DFT results

According to r2SCAN, C$_3$HfNNb$_2$V (P4/mmm) has an enthalpy of formation of -0.91 eV/atom.
According to HSE06, IrScTe (F-43m) has an enthalpy of formation of -1.12 eV/atom.
According to r2SCAN, GeSiTh$_4$ (I422) has a calculated VBM–CBM gap of 0.00 eV.
According to r2SCAN, GaLiNiSc (F-43m) has a shear modulus of 52 GPa and an elastic modulus of 132 GPa.
According to r2SCAN+rVV10, NaS$_4$Sc$_3$ (R-3m) has a shear modulus of 50 GPa and an elastic modulus of 123 GPa.
According to HSEsol, Cd2ZnAlSi2As5Se (P1) has a calculated min. direct gap of 2.03 eV, a bandgap calculated with spin–orbit coupling (SOC) of 1.88 eV, a mass per unit volume of 4.95 g/cm^3 and an E$_{hull}$ (compound itself excluded from the hull) of 29 meV per atom.
At the r2SCAN level, AgMgP (F-43m) shows a bulk modulus B$_0$ of 75 GPa.
According to r2SCAN, Gd$_2$O$_9$W$_2$ (P2$_1$/c) (remark: the magnetic order is undecided) has a net spin moment of 0.00 μB/atom.
At the r2SCAN+U level, Nb2V4O9 (Pbcn) shows an atomic volume of 11.1 Å³/atom.
According to HSE06, As$_2$GaGe$_2$LiSi$_5$ (P3m1) has a calculated VBM–CBM gap of 0.16 eV.
According to r2SCAN, the (10-17) surface of SrAgAl4Si2 (R-3m) has a γ$_{surf}$ of 0.99 J m-2.
According to r2SCAN, C$_4$CrV$_4$ (I4/m) has an enthalpy of formation of -0.54 eV/atom.